Calculated properties

NbVO5 (space group Cm), -3.6% biaxial strain in the (001) plane, other dimensions held by r²SCAN (remark: doubtful) → direction-averaged hole mass mh (harmonic mean) 1.930 m0
high quartz (SiO2) by SCAN (remark: doubtful) → direction-averaged hole mass mh (harmonic mean) 2.780 m0
monoclinic LiNbO3 (space group #12), +1.6% uniaxial deformation along [100] by SCAN (remark: doubtful) → direction-averaged hole mass mh (harmonic mean) 1.554 m0
orthorhombic ordered W0.5Mo0.5O3 (space group #35), +3% uniaxial deformation along [001] by GGA-PBE (remark: doubtful) → direction-averaged hole mass mh (harmonic mean) 1.612 m0
open-framework Si (Si24), under an applied pressure of 4 GPa by GGA-PBE → direction-averaged hole mass mh (harmonic mean) 0.300 m0; vs observed: Si (Fd-3m) at ambient pressure: hole mass 0.49 m_e (300 K)
orthorhombic Zr3Ge3N8 (space group #44), ε = +2% along [001], all other strain components zero by GGA-PBEsol (remark: doubtful) → direction-averaged hole mass mh (harmonic mean) 2.383 m0
tetragonal ordered Ge0.2Si0.8C (space group #119) by GGA-PBEsol → direction-averaged hole mass mh (harmonic mean) 0.462 m0
1T-HfS2, (0001) plane strained biaxially by -3% by GGA-PBE → direction-averaged hole mass mh (harmonic mean) 0.325 m0
Ag6SiMoO8 (space group R3), +0.75% biaxial strain in the (10-10) plane by GGA-PBE (remark: doubtful) → direction-averaged hole mass mh (harmonic mean) 4.059 m0
trigonal InGa5Al2Se8 (space group #156), (0001) plane strained biaxially by +3% by PBE+D3(BJ) → direction-averaged hole mass mh (harmonic mean) 0.145 m0, energy difference ΔE with respect to the unstrained lattice 13.72 meV/atom, direction-averaged in-plane stress σip (positive for tension) 2.813 GPa
In2GeSiO7 (space group Cm) by r²SCAN (remark: doubtful) → direction-averaged hole mass mh (harmonic mean) 2.140 m0
tetragonal SnO2 (space group #87), +0.8% uniaxial deformation along [001] by vdW-DF-cx (remark: doubtful) → direction-averaged hole mass mh (harmonic mean) 7.418 m0
orthorhombic Ba3HfTi2O9 (space group #35) by r²SCAN (remark: doubtful) → direction-averaged hole mass mh (harmonic mean) 1.235 m0
tetragonal NaAgF2 (space group #123) by r²SCAN (remark: doubtful) → direction-averaged hole mass mh (harmonic mean) 1.323 m0
tetragonal NaAuF4 (space group #140) by GGA-PBE (remark: doubtful) → direction-averaged hole mass mh (harmonic mean) 2.434 m0
Sr2PbTiO6 (space group P4mm), +1% uniaxial strain along [100] by GGA-PBEsol (remark: doubtful) → direction-averaged hole mass mh (harmonic mean) 1.436 m0
SiGeP2O (space group P21) by r²SCAN → direction-averaged hole mass mh (harmonic mean) 0.763 m0
rhombohedral GaAlO3 (space group #161) by WC → direction-averaged hole mass mh (harmonic mean) 1.491 m0
KBiHf2O6 (space group Amm2) by mBJ → direction-averaged hole mass mh (harmonic mean) 2.101 m0
Ba3In2O6 (space group I4/mmm), -1.6% biaxial strain in the (100) plane by GGA-PBEsol (remark: doubtful) → direction-averaged hole mass mh (harmonic mean) 0.931 m0
Bi2InSbSe6, sheet by GGA-PBEsol → direction-averaged hole mass mh (harmonic mean) 0.627 m0
orthorhombic Pb4Zr2Sb2O13 (space group #44), -2.4% uniaxial deformation along [100] by GGA-PBEsol (remark: doubtful) → direction-averaged hole mass mh (harmonic mean) 0.894 m0
Cd2Mg3S3Se2 (space group R3m) by GGA-PBEsol → direction-averaged hole mass mh (harmonic mean) 0.500 m0
Li3PS4 (space group I-42m), +2% uniaxial strain along [110] by optB88-vdW (remark: doubtful) → direction-averaged hole mass mh (harmonic mean) 1.252 m0
Mg2Zn3O5 (space group Imm2), +1% biaxial strain in the (001) plane, other dimensions held by GGA-PBEsol → direction-averaged hole mass mh (harmonic mean) 1.240 m0, energy difference ΔE with respect to the unstrained lattice 1.812 meV/atom, direction-averaged in-plane stress σip (positive for tension) 2.713 GPa
Ga3AlB2N6 (space group Cm) by rev-vdW-DF2 (remark: doubtful) → direction-averaged hole mass mh (harmonic mean) 0.767 m0
orthorhombic ordered Sn0.25Si0.75O2 (space group #65) by r²SCAN → direction-averaged hole mass mh (harmonic mean) 1.368 m0
In2GaAlS6 (space group P-6m2) by GLLB-SC → direction-averaged hole mass mh (harmonic mean) 1.159 m0
InGa3AlN5 (space group R3m) by DFT-LDA → direction-averaged hole mass mh (harmonic mean) 0.522 m0
rhombohedral PbAl2B2O7 (space group #155) by r²SCAN → direction-averaged hole mass mh (harmonic mean) 3.154 m0
Sr2GaNbO6 (space group Fm-3m) by GGA-PBEsol (remark: doubtful) → direction-averaged hole mass mh (harmonic mean) 1.180 m0
fluorite ZrO2, under an applied pressure of 3 GPa by GGA-PBEsol → direction-averaged hole mass mh (harmonic mean) 0.700 m0